1. C diffusion along the coincidence interface of Ru(0001) with Ta-terminated WC-type TaN(0001), matched at 16:13 surface cells, rotated by 13.9°, TaN strained by 2.2% and 2.2%: RPBE (remark: the same calculation in r2SCAN missed its lab check; an idealized interface) energy of the interstitial C above the most stable state of C there 0.00 eV